| Formula | Case | Method | Electron affinity (EA) [eV] |
|---|---|---|---|
| SrBiSe2F | sheet | GGA-PBEsol | 4.51 |